- methylated a-SiO$_2$ (SiOCH model) with 2.8 Si-CH$_3$ and 1.4 OH per nm², reaction OH* + Hacac → acac* + H2O (Hacac = acetylacetone (enol)), 1.45 nm² cell: HSE06-D3(BJ)//r²SCAN+rVV10 (remark: not checked against measurements; one patch of a glass that a learned potential made; the slab may have a lower form) energy change of reaction from isolated reactants to adsorbed products 0.17 eV, overall reaction energy, separated reactants to separated products 0.22 eV, gaseous product desorption energy 0.05 eV
- diffusion of the Si self-interstitial in bulk fluorite NiSi2: GGA-PBEsol (remark: not checked against measurements; the defect's lowest form includes an antisite, and might come apart) E$_{mig}$ 0.95 eV
- CH2CH adsorbed on Al/Ni-terminated NiAl(110): rev-vdW-DF2 q$_{Bader}$(ads) -0.90 e, ΔΦ upon adsorption (1 adsorbate per 0.94 nm²) -0.32 eV, upper end of the adsorbate's harmonic vibrational spectrum 3059 cm⁻¹
- the reaction HF* → F* + H* on Mo(321) precovered with 10.8 F per nm², 1.11 nm² cell: RPBE//rev-vdW-DF2 (remark: not checked against measurements) reaction energy at infinite separation of the adsorbed species -0.36 eV